Compound, Symmetry, Case, Theory, Remark, E_surf [J m⁻²]
Au1 Ni2 Sn4(10-11), "R-3m, #166", 3.6 Å film, SG4, doubtful: it includes the strain energy of another functional's geometry, 0.92
Pd3 Rb2 S4(010), "Fddd, #70", 8.0 Å film, r²SCAN, -, 0.89
La2 Se3(001), "P21/m, #11", 8.4 Å film, PET-MAD-S 1.6 (machine-learned potential), -, 0.96
Nb1 Pt2(110), "I4/mmm, #139", 11.9 Å film, GGA-PBEsol, -, 1.91
Co1 Ti4 Zn3(110), "P4/mmm, #123", 6.4 Å film, HSEsol, doubtful: it includes the strain energy of another functional's geometry, 1.64
BaAgCrTe3, P21/m, "(001) surface, 9.5 Å film", r²SCAN, doubtful: it includes the strain energy of another functional's geometry, 0.32
RuPtAl4, R-3m, "(11-20) surface, 4.1 Å film", BEEF-vdW, doubtful: it includes the strain energy of another functional's geometry, 1.44
Cu3 Ni4 Ti1(100), "I4/mmm, #139", 5.5 Å film, HSE, doubtful: it includes the strain energy of another functional's geometry, 1.97
Al1 P3(10-11), "R-3m, #166", 10.2 Å film, rev-vdW-DF2, doubtful: it includes the strain energy of another functional's geometry, 0.71
La2IrPd, Fm-3m, "(110) surface, 10.1 Å film", r²SCAN, -, 0.78
Ba1 Co2 Ga5(010), "Immm, #71", 10.3 Å film, r²SCAN, -, 1.10
Ni1 Pt2(001), "I41/amd, #141", 22.8 Å film, MEAM (force field), -, 2.15
F1 La1 O3 Se1(010), "P21/m, #11", 11.1 Å film, HSE12s, doubtful: it includes the strain energy of another functional's geometry, 0.40
Br5 P1 Rb2(100), "I4mm, #107", 11.6 Å film, mBEEF, doubtful: it includes the strain energy of another functional's geometry, 0.13
Al1 Mo1(001), "Fd-3m, #227", 4.6 Å film, r²SCAN+SOC, doubtful: it includes the strain energy of another functional's geometry, 2.54
Ag1 Ca1 Ge2(110), "Pnma, #62", 9.2 Å film, LDA, doubtful: it includes the strain energy of another functional's geometry, 1.07